At the PW91 level, Sn substituting for In in InGa2AlSb4 in Pm (1 in 4) shows a calculated gap between the highest occupied and lowest unoccupied levels of 0.000 eV. According to PBEsol, the neutral Al vacancy (site 1 of 2) in lanthanum aluminium oxide (LaAlO3) in #63 (pure-element reservoirs, 30-atom supercell) has a formation energy of 12.1 eV. At the LDA level, the (100) surface of Ga2BAsSb2 in Imm2 (4.0 Å film) shows an ionisation energy of 4.9 eV. At the LDA level, Zr replacing Bi (site 2 of 2) in PbBi2SnO6 (lead bismuth tin oxide) in #146 (1-in-8 replacement) shows a substitution energy of -5.4 eV.